compound; symmetry; case; theory; electron affinity χ [eV]
Ti2ZrHfO8(010); Imm2; 10.1 Å thick; PBE; 5.3
diamond cubic Si; Fd-3m; (111) surface, 6.3 Å film, hydrogen-capped; revTPSS; 3.6
ordered GeS0.5Se0.5; P2_1/m; two-dimensional (2D) nanosheet, 2-layer slab; rVV10; 3.7
brannerite-type CdV2O6; C2/m; (010) surface, 5.3 Å film; PBE; 4.9